Task: estimate the harmonic transition-state theory on rev-vdW-DF2 result for the surface reaction Si2Cl6(ads) → SiCl2SiCl3(ads) + Cl(ads) on Co/Si-terminated CoSi(100) initially covered with CH2CHCH2 at 2.6 per nm² (simulation cell of 1.17 nm² in the surface plane) (remark: this method missed its lab check on clean surfaces' barriers; it may split as it lands; may be too fast, as any rise to the separated fragments isn't counted).
Answer: log10 of the forward rate constant in s⁻¹ (200 °C) 10.1, log10 of the forward rate constant in s⁻¹ (300 °C) 10.6 and log10 of the forward rate constant in s⁻¹ (400 °C) 10.9

Q: What does r²SCAN give for an O atom (neighbours Zn at 1.92 Å (which has 4 O), Zn at 1.98 Å (4 O), Zn at 2.04 Å (4 O), Zn at 2.14 Å (4 O); 2.38 Å from the defect) at an O vacancy holding two H (charge 0; as two H on metals; the missing O was bonded to 4 Zn; nearest metals Zn at 1.7 Å, Zn at 2.0 Å, Zn at 2.5 Å, Zn at 3.1 Å and Zn at 3.4 Å) in amorphous ternary oxide containing indium and zinc in a mole ratio of 1 to 3 (remark: such values missed their lab check; a learned potential made the glass; includes a lasting rearrangement of the glass; the sign means little, as η is near 1)?
A: The quadrupole coupling C_Q of ¹⁷O is -2.75 MHz and the field-gradient asymmetry η is 0.99.

Task: estimate the PBEsol on r2SCAN geometries result for the point defect Be_Ti in Ti (#194) (remark: not checked against measurements).
Answer: solution energy (against bulk Be) 0.27 eV

Task: estimate the PBEsol on HSE06 geometries result for an O vacancy (charge 0; 0.1 Å into the amorphous HfO2 from the interface; nearest its centre are Zn at 1.5 Å, Hf at 2.0 Å and O at 2.1 Å) in a stack of HfO2 on In3GaZn2O8 (both amorphous) (remark: atoms' shifts narrowly missed their lab check; one small model of the interface).
Answer: initial-state Zn 2p binding-energy shift caused by the defect (one atom 1.5 Å from the defect's centre) 0.45 eV, initial-state Hf 4f binding-energy shift caused by the defect (one atom 2.0 Å from the defect's centre) 0.29 eV, initial-state O 1s binding-energy shift caused by the defect (one atom 2.1 Å from the defect's centre) 0.34 eV, initial-state Hf 4f binding-energy shift caused by the defect (one atom 2.3 Å from the defect's centre) 0.14 eV, initial-state Zn 2p binding-energy shift caused by the defect (one atom 2.6 Å from the defect's centre) 0.22 eV and initial-state O 1s binding-energy shift caused by the defect (one atom 2.6 Å from the defect's centre) 0.24 eV

Task: estimate the r2SCAN with HSE06 band edges result for the point defect Cr_i in rhombohedral AlF3 (remark: a lower state may be missing; the guest may have taken a host atom's site; a further charge may be stable).
Answer: lowest stable charge -1 e

Q: What does RPBE on r2SCAN geometries give for the point defect Re_Ti in TiN (#225) (chemical potentials bounded by the elemental phases or spontaneous vacancy formation, competing compounds not considered) (remark: not checked against measurements)?
A: The solution energy (Ti-rich, Re from bulk Re) is 3.54 eV and the solution energy (N-rich, Re from bulk Re) is 1.77 eV.

Task: estimate the LAK on r2SCAN geometries result for an O atom (bonded to 2 In and 1 Zn; 3.06 Å from the defect) at interstitial H (charge +1; as a hydroxyl; nearest metals Zn at 2.4 Å, In at 2.7 Å, In at 2.7 Å, In at 2.8 Å and Zn at 2.9 Å) in non-crystalline In–Ga–Zn oxide with [In]:[Ga]:[Zn] = 2:1:2 (remark: such values missed their lab check; a learned potential made the glass).
Answer: quadrupole coupling C_Q of ¹⁷O 3.24 MHz

Task: estimate the PBE0-D3(BJ)//ωB97X-D3(BJ) result for the reactant-side complex (gas-phase ligand exchange, Ga(CH3)2F + Al(CH3)3 → Ga(CH3)3 + Al(CH3)2F) (2S+1 = 1) (remark: not checked against measurements).
Answer: enthalpy at 298 K relative to the separated reactants -57.3 kJ/mol

Task: estimate the DD-RSH-CAM result for P on Zn's site in MgZn3Se4 (P-43m) (an ordered alloy).
Answer: emission width at 300 K (hole capture at charge 0) 0.55 eV

Task: estimate the r2SCAN+rVV10 result for the reaction C2H4(g) → C2H4* (addition to dangling bonds; one C atom bonds to the bare site) at a bare Si atom on 3C-SiC(001)-2x1, H-covered except at the site (Si-H at a neighbouring site, 1.52 nm² periodic surface cell).
Answer: C-Si distance at the transition state (a bond that the reaction forms) 2.79 Å and lower bound on the transition state's imaginary frequency 102 cm-1

Q: What does HSE06 on r2SCAN geometries give for a Zn atom (bonded to 3 O and 1 H; to 4 O without the defect; 1.75 Å from the defect) at interstitial H (charge -1; as H on metal; nearest metals Ga at 1.6 Å, Zn at 1.7 Å, Zn at 2.7 Å, Ga at 2.7 Å and Ga at 3.2 Å) in amorphous Ga-Zn oxide (Ga:Zn = 1:1) (remark: such values missed their lab check; a learned potential made the glass; usually not the lowest form at this charge; includes a lasting rearrangement of the glass)?
A: The quadrupole coupling C_Q of ⁶⁷Zn is 33.6 MHz.

Q: What does transition-state theory on HSE06-D3(BJ)//r2SCAN+rVV10 give for the etch step (*Si)2SiI2 → the surface without it + SiI2(g) (SiI2 leaving; once the site has reacted with 1 HI) on Si(111), with one H on each top Si atom (1.15 nm² cell) (remark: r2SCAN+rVV10 missed its lab check on barriers; the products lie above the transition state; the saddle may be that of another motion)?
A: The log10 of the rate constant of crossing the barrier in s⁻¹ (25 °C) is -27.8, the log10 of the rate constant of crossing the barrier in s⁻¹ (250 °C) is -9.9 and the log10 of the rate constant of crossing the barrier in s⁻¹ (600 °C) is -0.3.

Q: What does RPBE//r2SCAN+rVV10 give for the reaction H2S(g) → S(surface) + H2(g) on initially clean NiSi(010) (Pnma setting, b the shortest axis) after adsorption of 14.2 S/nm² (lateral cell area of 1.13 nm²) (remark: not checked against measurements; a rebuilt layer, which a real surface needn't reach; the starting surface has a lower form)?
A: The mean reaction energy (from zero up to this coverage) is -0.66 eV.

Q: What does DD-PBE0 on HSE06 geometries give for S_O-Sn_Si in low quartz (SiO2) (charge +1, spin 1/2, about C1 symmetry, nucleus: Sn with 3 O at 1.88 to 1.91 Å and 1 S at 2.45 Å, part of the defect, 2.45 Å from the atom with the most spin) (remark: the isotropic part lacks core polarization)?
A: The isotropic ¹¹⁹Sn hyperfine coupling a is 172 MHz and the axial ¹¹⁹Sn hyperfine coupling b (A∥ = a + 2b) is 11.2 MHz.

Q: What does r2SCAN with semicore states give for an In atom (bonded to 6 O at 2.10 to 2.33 Å) in non-crystalline In2O3 (sample 5, generated by quenching, no defect introduced) (remark: such values missed their lab check, which had only other elements; a learned potential made the glass)?
A: The quadrupole coupling C_Q of ¹¹⁵In is 214 MHz.

Task: estimate the r2SCAN+rVV10 result for monolayer GaSe-type AlSe on a polar monolayer of CuInP2Se6 (√3×√3 on 1×1 cells, rotated by 30°, the polar layer strained to fit, the polar layer's dipole towards GaSe-type AlSe, which lies on its side with the Cu) (remark: not checked against measurements).
Answer: interlayer binding energy 15.63 meV/Å², interlayer spacing between the facing atomic planes 3.330 Å, electrostatic potential step (vacuum above minus below) 0.376 V and electron transfer from the polar layer to GaSe-type AlSe 0.14 ×10¹² cm⁻²

Q: What does rev-vdW-DF2//r2SCAN+rVV10 give for the reaction Fe* + 3 F* + Sn(acac)2(g) → Fe vacancy + FeF2(acac)(g) + SnF(acac)(g) at a top Fe atom (originally bonded to 5 F) on fivefold-coordinated site on FeF3(01-12) (lateral cell area of 1.33 nm²) (remark: r2SCAN+rVV10 missed its lab check on which materials etch)?
A: The overall reaction energy per atom removed is 2.75 eV.

Q: What does CCSD(T)//ωB97X-D3(BJ) give for the gas-phase dissociative electron attachment e⁻ + Se(NH2)(OtBu) → Se(NH2) + OtBu⁻ (remark: not checked against measurements)?
A: The thermochemical threshold energy at 0 K is 0.51 eV.

Q: What does r²SCAN give for GaN:Zr (P63mc, [Zr] = 1.2×10²¹ cm⁻³, 2.78% of Ga sites) (non-SOC calculation, ordered array of neutral impurities, host at its undoped r2SCAN lattice constants) (remark: not checked against measurements)?
A: The dopant scattering potential for electrons (rms matrix element times cell volume, between states 0.61 Å⁻¹ apart and 1.21 eV from the band edge) is 16 eV Å³.

Task: estimate the RPBE result for Na impurity at the coincidence-matched Cu(111)/Ta(110) (bcc) heterointerface (Γ = 1/0.78 atoms/nm², 14:10 interface supercell, twisted by 10.2°, Ta lattice strained 3.1% and -2.7%) (remark: not checked against measurements; an idealized interface, with no sites tried inside the Ta).
Answer: segregation energy from a substitutional site in bulk Cu (negative if bound) (most stable site) -0.33 eV

Task: estimate the RPBE on r2SCAN geometries result for dissolved Ti in TaN (P-62m) (rich limits set by the pure elements or spontaneous vacancies, ignoring other compounds) (remark: the same calculation in r2SCAN missed its lab check; may not be converged with the cell's size; this route is in doubt).
Answer: equilibrium activation energy of diffusion by Ta vacancies, from its most stable site (Ta-rich) 5.99 eV and equilibrium activation energy of diffusion by Ta vacancies, from its most stable site (N-rich) 4.03 eV

Task: estimate the ωB97M-V//ωB97X-D3(BJ) result for gaseous Ni(CO)3(py) (name: tricarbonyl(pyridine)nickel) (remark: not checked against measurements).
Answer: adiabatic electron affinity (the anion is in loosely held pieces) 0.56 eV and anion vertical detachment energy (the anion is in loosely held pieces) 1.33 eV

Task: estimate the HSE06 ΔSCF on r2SCAN+rVV10 geometries result for a B atom (in B2H6; bonded to 3 H, and to O of the surface) of reacted B2H6 (rearranged) on hexagonal La2O3 with a bare (0001) surface (surface coverage 0.83 nm⁻²) (remark: its lab check passed, but had no case like this; other products may be lower; a little less sure, as it converged slowly).
Answer: core-level B 1s binding energy (from the vacuum level of the adsorbate-free surface, calibrated to one measured line) 194.42 eV

Q: What does r2SCAN with semicore states give for an O atom (bonded to 3 In at 2.06 to 2.13 Å) in amorphous InGaZnO4 (cooled at 3 K/ps) (defect-free, quenched sample 6) (remark: such values missed their lab check; a learned potential made the glass)?
A: The quadrupole coupling C_Q of ¹⁷O is 4.56 MHz.

Task: estimate the r²SCAN result for a Ga atom (bonded to 5 O; 3.69 Å from the defect) at interstitial H (charge +1; as a hydroxyl; nearest metals Zn at 2.5 Å, Ga at 2.6 Å, In at 2.6 Å, In at 2.7 Å and In at 2.7 Å) in amorphous In-Ga-Zn oxide (In:Ga:Zn = 2:3:1) (remark: not checked against measurements; a learned potential made the glass; without the cell's charged background, about 0.2 eV higher per unit of positive charge; with the core hole its sign may differ).
Answer: initial-state Ga 1s binding-energy shift (relative to its element's mean in the defect-free film) 0.24 eV and initial-state Ga 1s binding-energy shift (relative to the same atom without the defect) 0.07 eV

Q: What does rev-vdW-DF2//r2SCAN+rVV10 give for the reaction Ga(CH3)3(g) + H* → Ga(CH3)2* + CH4(g) (exchange with a surface group; the two bonds swap partners) at a surface Ge atom on H-terminated Ge(001)-(2×1) (2.56 nm² slab cell) (remark: not checked against measurements)?
A: The activation barrier (from the adsorbed state) is 0.79 eV, the transition-state energy (relative to the separated reactants) is 0.39 eV, the reverse barrier (from the adsorbed products) is 1.68 eV and the overall barrier (largest rise from any state to a later one, desorption included) is 0.79 eV.

Task: estimate the r2SCAN+rVV10 result for a surface O atom (bonded to H and Ta, and to Zr of the adsorbate; donating an H bond to O; 1.2 Å below the adsorbate-free surface's top heavy atom) beside the adsorbed product of the step O-H* + Zr(NEtMe)4 → O-Zr(NEtMe)3* + HNEtMe on amorphous Ta2O5 with 4.7 OH per nm² (coverage 0.79 per nm²) (remark: one small patch, and a learned potential made the glass; the surface is metastable, as it has a lower form; the product may have lower forms).
Answer: bond length O-H 0.99 Å, bond length O-Ta 2.06 Å, bond length O-Zr (to the adsorbate) 2.11 Å and hydrogen-bond length from H to its acceptor (donated to O) 1.86 Å

Q: What does PBEsol on HSE06 geometries give for the point defect Au_Ge in rutile GeO2 (charge 0, spin 1/2, about C2h symmetry, nucleus: O with 3 Ge at 1.87 to 1.90 Å, 4.47 Å from the atom with the most spin, mean of 4 alike)?
A: The isotropic ¹⁷O hyperfine coupling a is -2.23 MHz, the axial ¹⁷O hyperfine coupling b (A∥ = a + 2b) is -1.97 MHz, the quadrupole coupling eQVzz/h of ¹⁷O is 7.80 MHz and the net spin on the atom (in its Voronoi cell) is 0.011 electrons.

Q: What does harmonic transition-state theory on RPBE//rev-vdW-DF2 give for AlI* → Al* + I* on Al/Co-terminated CoAl(110) with 5.5 P/nm² preadsorbed (simulation cell of 0.91 nm² in the surface plane)?
A: The log10 of the backward rate constant in s⁻¹ (300 °C, per site at unit coverages) is 11.1 and the log10 of the reaction probability per collision from the gas (300 °C) is 0.0.

Task: estimate the r2SCAN molecular dynamics result for the recoil ejection of HfF from the surface of rearranged form of amorphous HfO2 with F, then modified (O replaced by 2 F: 3.3 per nm²) (kick away from the surface along its normal, on HfF as a whole, 1 Hf-O and 5 Hf-F anchoring bonds, Hf 2.21 Å below the topmost atom, 1.19 nm² cell, 0 K) (remark: not checked against measurements; it probably comes clear as an ion, and the cost of making it neutral is counted; may be off, as the trajectory didn't conserve energy well; a learned potential made the glass; the threshold for a recoil of one of its atoms alone could be quite different).
Answer: threshold recoil energy (at which the Hf leaves as HfF5) 15.0 eV

Task: estimate the ωB97M-V/SMD//B3LYP-D4 with 12 explicit outer waters result for [Ca(NO3)(OH)(H2O)4] (solvent: water) (octahedral, singlet, ligand bound by 1 O; ligand, in any protonation state: nitrate) (remark: a species may have a lower form).
Answer: total intrinsic atomic orbital charge on the outer waters 0.06 e

Task: estimate the ωB97X-D3(BJ) result for SnCl4 + SiHCl → Sn(SiHCl2)Cl3 (insertion, gas phase).
Answer: Sn-Cl distance (reacting bond in the first reactant) 2.28 Å, Sn-Cl Mayer bond order (reacting bond in the first reactant) 1.04 and Hirshfeld charge on the Sn in the first reactant 0.56 e